Calculations on vanadium replacing silicon complexed with a vacant silicon site in 4H-carborundum (space group P63mc) (4H polytype, charge -1, spin 1, on the hexagonal site of Si and the quasi-cubic site of Si, about Cs symmetry) with DFT-HSE06 yield a total spin population on the C atoms of 2.02 electrons, a total spin population on the Si atoms of 0.09 electrons and a total spin population on the V atoms of -0.12 electrons.

With PBEsol on HSE06 geometries, we obtain for Cr_C in cubic carbon (space group Fd-3m) (charge -1, spin 1/2, about D2d symmetry) a total spin population on the C atoms of 0.09 electrons and a total spin population on the Cr atoms of 0.91 electrons.